Simulation summary

Within a mean-field microkinetic model on RPBE//rev-vdW-DF2 (worse than guessing on published processes), thermal ABC-type ALD of Al3Ta (A = TaCl5, B = Al(CH3)3, C = H2) on Al-terminated Al3Ta(110) (doses: 10 Pa for 2 s then 100 Pa for 10 s then 100 Pa for 10 s, with 5 s purges) (remark: this model missed its lab check; saturation is unsure, as dense layers rebuild the surface; growth, off the film's composition; the amount may depend on the film's assumed reach; the co-reactant alone keeps depositing its own metal) is found to have a net Al growth per cycle at 300 °C of 0.23 atoms/nm², a net Ta growth per cycle at 300 °C of 0.64 atoms/nm², a net Al growth per cycle at 400 °C of 2.8 atoms/nm² and a net Ta growth per cycle at 400 °C of 4.0 atoms/nm².